Calculated properties

- tetragonal Ag2AuVS4(100) slab (I-42m, No. 121), thickness t = 5.5 Å: DFT-r2SCAN surface energy σ 0.23 J/m^2
- tetragonal Mg4RhGa (I4/mcm, No. 140), Zn_Ga, sublattice concentration 1/4: DFT-r2SCAN DOS near EF (about ±0.4 eV) 0.366 states/eV per atom
- Sc2Hf2N3 (P-1), neutral C interstitial, 28-atom cell, from the pure elements: SevenNet-l3i5 (machine-learned potential) formation energy -1.74 eV
- tetragonal TiCu2Sb (P4/mmm, No. 123): DFT (LDA) DOS near EF (about ±0.4 eV) 0.501 states/eV per atom